According to vdW-DF-cx, the (10-10) facet of Au1 Ir2 La3 Mg3 in P-62m, no. 189 (19.6 Å thick film) has a workfunction of 1.74 eV.
According to r2SCAN meta-GGA, the (10-11) surface of Au2AgSn4 in R-3m (11.6 Å film) has a workfunction of 4.27 eV.
According to HSE06 hybrid DFT, the (0001) facet of Co3 Rh1 in P63/mmc, no. 194 (8.1 Å thick film) (remark: doubtful: the cells may be in different spin or electronic states, so their differences needn't come from the stated change) has a workfunction of 4.44 eV.
At the HSE06 hybrid DFT level, a slab model of the (10-11) surface of Sr1 Zn2 (thickness ≈ 14 Å, Eu substituted for the outermost Sr) shows a workfunction of 2.76 eV.